DFT results

alpha-Al2O3, hydrogen-carbon pair (H_i–C_Al), charge +1, spin 1/2, about C1 symmetry, nucleus: O with 1 C at 1.39 Å and 3 Al at 1.95 to 2.22 Å, 1.39 Å from the atom with the most spin by hybrid DFT (HSE06) (remark: this charge is never the stable one) -> isotropic ¹⁷O hyperfine constant A_iso -14.6 MHz, b(¹⁷O) in A∥ = a + 2b -14.2 MHz, ¹⁷O quadrupole coupling constant -8.98 MHz, EFG asymmetry parameter η 0.24, N↑ − N↓ in the atom's Voronoi cell 0.070 electrons, s contribution to the site's PAW-sphere spin magnetisation 0.002 electrons
gas-phase dissociative ionization e⁻ + ZrCl3(NMe2) → ZrCl2(NMe2)⁺ + Cl + 2 e⁻ by r2SCAN-D4//ωB97X-D3(BJ) (remark: not checked against measurements) -> thermochemical threshold at 0 K 11.79 eV
an isolated pair of neutral O and Zn atoms, lowest electronic state found, relative to the separate atoms by scalar-relativistic Hartree-Fock (remark: not checked against measurements) -> interaction energy ΔE_int at 0.125 Å 11409.1 eV, interaction energy ΔE_int at 0.15 Å 8211.1 eV, interaction energy ΔE_int at 0.2 Å 4650.7 eV, interaction energy ΔE_int at 0.25 Å 2906.1 eV, interaction energy ΔE_int at 0.3 Å 1958.6 eV, interaction energy ΔE_int at 0.35 Å 1354.7 eV
Cu with native oxide, represented by Cu2O(100) bearing 5.6 bridging OH/nm², compared to a-SiO2 bearing 4.1 OH/nm², initial uptake of HfCl4 after the inhibitor butanethiol (100 Pa; a layer with a one-molecule gap in each cell wherever it stays), P_prec = 10 Pa by transition-state theory on rev-vdW-DF2//r2SCAN+rVV10 (no better than guessing on published processes) (remark: this method missed its lab check on sticking probabilities; first steps on ideal surfaces, not a film's selectivity; one patch of a glass that a learned potential made; the limits are for a further step that takes 1 s or no time; the slab has a lower form; this approach missed its lab check on selectivity) -> lower limit of log10 of the uptake rate on oxidized Cu over that on SiO2 at 150 °C -14.8, lower limit of log10 of the uptake rate on oxidized Cu over that on SiO2 at 250 °C -12.4, upper limit of log10 of the uptake rate on oxidised Cu over that on SiO2 at 150 °C -13.3, upper limit of log10 of the uptake rate on oxidised Cu over that on SiO2 at 250 °C -11.2
the bcc W(001) / 8.3 Cl atoms per nm² / bcc W(001) junction, listed from the bottom up, close-packed rows parallel by PBEsol + Landauer transport (remark: the same calculation in r2SCAN missed its lab check on sharp joins of pure metals; an idealized interface) -> RA product 1.71 fΩ m², mean electron reflection probability 62.1 %, Landauer conductance per unit area 0.3634 ×10¹⁵ S/m²
half-Heusler PdMgSb by LAK (remark: not checked against measurements) -> ρ₀λ product (constant mean free path approximation) 11.4 ×10⁻¹⁶ Ω m²
Pca21-phase HfO2 doped with 6.25% La and 6.25% Al (cation-site basis) and containing 3.12% compensating O vacancies (O-site basis), cell and ions relaxed to zero stress, single Hf28La2Al2O62 SQS cell, single-domain state, 1 along the long axis, 3 along P measured from the fluorite phase by hybrid DFT (HSE06) (remark: not checked against measurements; the polar phase is strongly distorted) -> piezoelectric strain constant d33 -2.7 pm/V, piezoelectric strain constant d31 -6.1 pm/V, piezoelectric strain constant d32 -2.3 pm/V, piezoelectric strain constant d15 -5.6 pm/V, piezoelectric strain constant d24 9.8 pm/V, d33,f (clamped film, along c) -4.50 pm/V
amorphous InGaZnO4, In atom (with a share of the trapped electrons; neighbours O at 2.13, 2.15, 2.24, 2.31 and 2.52 Å; nearest metal In at 2.87 Å; 5.05 Å from the defect) at interstitial H (charge -1; as a hydroxyl; nearest metals Ga at 2.4 Å, Ga at 2.4 Å, Zn at 2.6 Å, Zn at 3.1 Å and Zn at 3.1 Å) by HSE06 ΔSCF on r2SCAN geometries (remark: not checked against measurements; a learned potential made the glass; metals trap two of the electrons, and in HSE06 such forms are almost never as stable as charge +1; includes a lasting rearrangement of the glass; without the cell's charged background, about 0.2 eV higher per unit of positive charge) -> E_B(In 3d) − ⟨E_B(In 3d, defect-free film)⟩ -0.22 eV
β-Si3N4(0001) with mixed OH/NH termination (6.0 and 6.0 groups per nm², respectively), tricarbonyl(trimethylenemethane)ruthenium adsorbed on a full inhibitor layer of (dimethylamino)trimethylsilane (bound by SiMe3(NMe2) + H* → SiC3H9* + C2H7N; 2.0 per nm²), less one molecule per cell,, surface cell area 1.50 nm² by HSE06-D3(BJ)//r2SCAN+rVV10 (remark: not checked against measurements; the slab has a lower form) -> molecular ΔE_ads (negative for binding) -0.73 eV
diamond (C), substitutional tin atom, zero net charge by HSE06 (partly with r2SCAN force constants) + T-matrix and Boltzmann transport (remark: the same calculation in r2SCAN missed its lab check; rough, as it's largely extrapolated to long waves; from a small supercell, whose images affect the defect strongly) -> lattice thermal conductivity κ_L (300 K, 1e21 defects/cm³) 124 W/mK
O-vacancy defect near the interface of an amorphous SiO2 film on amorphous InGaZnO4 (model #2), 1.3 Å into the amorphous InGaZnO4 from interface 2, total charge +2, reaction: H in the O vacancy + H on a nearby anion → the vacancy + H2 by DFT (r2SCAN) (remark: one path at one site in one model; the reactants have a lower arrangement; not checked against measurements) -> E_a,fwd 0.26 eV, reaction energy 0.09 eV
Ru(0001), with a quarter layer of O in hcp hollows (2×2), after adsorbing 7.9 Cl per nm², 1.01 nm² cell by r2SCAN+rVV10 (remark: from a provisional projection) -> mean Cl-Ru ICOHP for added Cl bonded to 1 Ru -3.39 eV, mean ICOBI per Cl–Ru bond, added Cl with 1 Ru neighbors 0.51